Sr₂Hf₂SiCl₅ (Immm, #71), biaxially strained by +0.5% in the (010) plane | DFT-PBE (remark: doubtful) | average DOS within approximately ±0.2 eV of the Fermi level 0.248 states/eV per atom
VReS₄, freestanding sheet | DFT-r2SCAN | electron affinity χ 4.6 eV
Sn₃Ge₄C (P3m1, #156), biaxially strained by -1.5% in the (10-10) plane | GFN1-xTB (tight binding) | strain energy E_s 2.435 meV atom⁻¹ | ⟨σ_∥⟩ (tension positive) -1.232 GPa
K₃Li₃Bi₂ (P-6m2, #187) | PET-OMat-S (machine-learned potential) | lowest q = 0 optical phonon frequency ν_opt (minus sign if imaginary) -71.48 cm⁻¹